{"formula": "adsorbate-free Pt(111) surface", "case": "ordered monolayer of the alkyne C14H26 (R-C≡CH → RCC* + ½ H2, R = dodecyl), 5 molecules per nm², 1 per cell", "xc": "optB88-vdW on rev-vdW-DF2 geometries", "remark": "this kind of calculation missed its lab check; such changes were mostly too negative; noisy by about 0.05 eV", "work function shift ΔΦ on coating [eV]": -2.26}
{"formula": "bare β-Ga2O3(010)", "case": "ordered monolayer of the sulfonic acid C18H38O3S (R-SO3H → RSO3* + H*, R = octadecyl, H* on a surface anion), 1.46 molecules per nm², 1 per cell", "xc": "optB88-vdW on rev-vdW-DF2 geometries", "remark": "this kind of calculation missed its lab check; such changes were mostly too negative", "work function change upon coating (vacuum level shift, no band bending) [eV]": -0.71}
{"formula": "bare tetragonal SrTiO3(001), TiO2-ended", "case": "ordered monolayer of the phosphonic acid C10H6F17O3P (R-PO(OH)2 → RPO3H* + H*, R = 1H,1H,2H,2H-perfluorodecyl, H* on a surface anion), 1.65 molecules per nm², 1 per cell", "xc": "optB88-vdW on rev-vdW-DF2 geometries", "remark": "this kind of calculation missed its lab check; such changes were mostly too negative", "work function change upon coating (vacuum level shift, no band bending) [eV]": -0.60}
{"formula": "bare GaN(10-10)", "case": "ordered monolayer of the thiol C11H24OS (R-SH → RS* + H*, R = 11-hydroxyundecyl, H* on a surface anion), 2.43 molecules per nm², 2 per cell", "xc": "rev-vdW-DF2", "remark": "this kind of calculation missed its lab check; such changes were mostly too negative", "work function change upon coating (vacuum level shift, no band bending) [eV]": -0.16}
{"formula": "bare Rh(111)", "case": "ordered monolayer of the phosphonic acid C7H9O3P (R-PO(OH)2 → RPO3H* + ½ H2, R = benzyl), 4.02 molecules per nm², 2 per cell", "xc": "BEEF-vdW on rev-vdW-DF2 geometries", "remark": "this kind of calculation missed its lab check; such changes were mostly too negative", "work function shift ΔΦ on coating [eV]": -1.46}
{"formula": "bare CoSi2(111), ending in a Si-Co-Si trilayer", "case": "ordered monolayer of the phosphonic acid C6H7O3P (R-PO(OH)2 → RPO3H* + ½ H2, R = phenyl), 3.28 molecules per nm², 2 per cell", "xc": "r2SCAN+rVV10 on rev-vdW-DF2 geometries", "remark": "this kind of calculation missed its lab check; such changes were mostly too negative; a proton has passed between the heads, so the equation gives their average form", "work function shift ΔΦ on coating [eV]": -1.69}
{"formula": "adsorbate-free Ir(111) surface", "case": "ordered monolayer of the thiol C6H5F9S (R-SH → RS* + ½ H2, R = 1H,1H,2H,2H-perfluorohexyl), 2.62 molecules per nm², 1 per cell", "xc": "rev-vdW-DF2", "remark": "this kind of calculation missed its lab check; such changes were mostly too negative", "work function shift ΔΦ on coating [eV]": -0.54}
{"formula": "bare Ni(111)", "case": "ordered monolayer of the phosphonic acid C7H9O3P (R-PO(OH)2 → RPO3H* + ½ H2, R = benzyl), 3.21 molecules per nm², 1 per cell", "xc": "r2SCAN+rVV10 on rev-vdW-DF2 geometries", "remark": "this kind of calculation missed its lab check; such changes were mostly too negative", "work function shift ΔΦ on coating [eV]": -1.50}